First-principles data

r2SCAN+rVV10 gives the neutral bismuth vacancy in La4Bi3 (I-43d) (Bi-rich) an unrelaxed formation energy E_f of 3.99 eV and a net magnetic moment change Δμ of 0.7 μ_B.